r²SCAN+rVV10 gives the 193Ir Mössbauer parameters of Bi₂IrSe₄Cl [#12] a QS(Ir) of 1.48 mm/s, an electric field gradient Vzz at Ir of 8.80 ×10²¹ V/m² and a η of the EFG at Ir of 0.74.

r²SCAN predicts that the 193Ir Mössbauer parameters of intermetallic TaNbIr₂ [#123] has a QS(Ir) of 0.67 mm/s, an electric field gradient Vzz at Ir of 4.33 ×10²¹ V/m² and a η of the EFG at Ir of 0.00.

r²SCAN gives the 197Au Mössbauer spectrum of LaAuZn4 [Cmcm] a QS(Au) of 1.01 mm/s, an electric field gradient Vzz at Au of 8.94 ×10²¹ V/m² and a η of the EFG at Au of 0.63.

r²SCAN+rVV10 gives the 197Au Mössbauer parameters of Rb₄AuHBr₂ [#10] a QS(Au) of 0.22 mm/s, an electric field gradient Vzz at Au of 1.95 ×10²¹ V/m² and a η of the EFG at Au of 0.63.

r²SCAN gives the 193Ir Mössbauer spectrum of Mo2IrPt [Pmm2] a QS(Ir) of 0.42 mm/s, an electric field gradient Vzz at Ir of 2.44 ×10²¹ V/m² and a η of the EFG at Ir of 0.81.

r²SCAN+rVV10 predicts that the 197Au Mössbauer spectrum of Np2AuSb4 [P-4m2] has a QS(Au) of -0.04 mm/s, an electric field gradient Vzz at Au of -0.37 ×10²¹ V/m² and a η of the EFG at Au of 0.00.

r²SCAN predicts that the 193Ir Mössbauer parameters of intermetallic Sr₂Rh₄IrSn₃ [#115] has a QS(Ir) of 1.37 mm/s, an electric field gradient Vzz at Ir of 8.85 ×10²¹ V/m² and a η of the EFG at Ir of 0.00.

r²SCAN predicts that the 197Au Mössbauer parameters of intermetallic Ni₂AuAl₃ [#123] has a QS(Au) of 0.38 mm/s, an electric field gradient Vzz at Au of 3.59 ×10²¹ V/m² and a η of the EFG at Au of 0.00.

r²SCAN+rVV10 predicts that the 197Au Mössbauer parameters of gold niobium selenide AuNb₂Se₄ [#156] has a QS(Au) of -1.88 mm/s, an electric field gradient Vzz at Au of -17.8 ×10²¹ V/m² and a η of the EFG at Au of 0.00.

r²SCAN gives the 197Au Mössbauer parameters of intermetallic PdAgAu [#12] a QS(Au) of 0.57 mm/s, an electric field gradient Vzz at Au of 5.32 ×10²¹ V/m² and a η of the EFG at Au of 0.24.

r²SCAN gives the 197Au Mössbauer parameters of intermetallic LaIrAuAl₅ [#44] a QS(Au) of -0.42 mm/s, an electric field gradient Vzz at Au of -3.92 ×10²¹ V/m² and a η of the EFG at Au of 0.27.

r²SCAN predicts that the 197Au Mössbauer spectrum of Ni5AuZn4 [P4/mmm] has a QS(Au) of 0.24 mm/s, an electric field gradient Vzz at Au of 2.26 ×10²¹ V/m² and a η of the EFG at Au of 0.00.

r²SCAN predicts that the 197Au Mössbauer parameters of lanthanum gold oxide LaAuO₂ [#194] has a QS(Au) of -4.68 mm/s, an electric field gradient Vzz at Au of -44.2 ×10²¹ V/m² and a η of the EFG at Au of 0.00.

r²SCAN predicts that the 197Au Mössbauer spectrum of Hf4AuInN2 [P-6m2] has a QS(Au) of -5.74 mm/s, an electric field gradient Vzz at Au of -54.1 ×10²¹ V/m² and a η of the EFG at Au of 0.00.

r²SCAN predicts that the 197Au Mössbauer parameters of intermetallic Sr₂Pd₃AuAl₄ [#115] has a QS(Au) of 1.84 mm/s, an electric field gradient Vzz at Au of 17.3 ×10²¹ V/m² and a η of the EFG at Au of 0.00.

r²SCAN predicts that the 193Ir Mössbauer spectrum of HfIrGe [Pnma] has a QS(Ir) of -1.46 mm/s, an electric field gradient Vzz at Ir of -8.80 ×10²¹ V/m² and a η of the EFG at Ir of 0.67.

r²SCAN gives the 197Au Mössbauer spectrum of MnCu2Au2 [C2/m] a QS(Au) of -0.68 mm/s, an electric field gradient Vzz at Au of -6.46 ×10²¹ V/m² and a η of the EFG at Au of 0.04.

r²SCAN gives the 197Au Mössbauer spectrum of Cu4AuZn [P21/m] a QS(Au) of -0.58 mm/s, an electric field gradient Vzz at Au of -5.29 ×10²¹ V/m² and a η of the EFG at Au of 0.43.

r²SCAN predicts that the 197Au Mössbauer parameters of intermetallic BaAg₂Au₂ [#139] has a QS(Au) of -3.02 mm/s, an electric field gradient Vzz at Au of -28.4 ×10²¹ V/m² and a η of the EFG at Au of 0.00.

r²SCAN predicts that the 197Au Mössbauer parameters of Hf₄AuPN₂ [#187] has a QS(Au) of -6.08 mm/s, an electric field gradient Vzz at Au of -57.3 ×10²¹ V/m² and a η of the EFG at Au of 0.00.

r²SCAN gives the 193Ir Mössbauer parameters of hafnium iridium telluride Hf₆IrTe₂ [#189] a QS(Ir) of 4.50 mm/s, an electric field gradient Vzz at Ir of 29.2 ×10²¹ V/m² and a η of the EFG at Ir of 0.00.

r²SCAN predicts that the 193Ir Mössbauer parameters of intermetallic LaRh₂IrGa₄ [#166] has a QS(Ir) of -0.57 mm/s, an electric field gradient Vzz at Ir of -3.71 ×10²¹ V/m² and a η of the EFG at Ir of 0.00.

r²SCAN predicts that the 197Au Mössbauer parameters of palladium gold germanide Pd₅AuGe [#123] has a QS(Au) of 0.28 mm/s, an electric field gradient Vzz at Au of 2.61 ×10²¹ V/m² and a η of the EFG at Au of 0.00.

r²SCAN gives the 197Au Mössbauer parameters of intermetallic Pd₂Ag₆Au [#136] a QS(Au) of 0.77 mm/s, an electric field gradient Vzz at Au of 7.25 ×10²¹ V/m² and a η of the EFG at Au of 0.10.